DFT results

1. Fe$_{2}$LaSi$_{2}$ (space group I4/mmm, tetragonal), (103) facet, Fe-terminated, with Si beneath: r2SCAN meta-GGA outer atoms move out from slab middle (Fe) -0.29 Å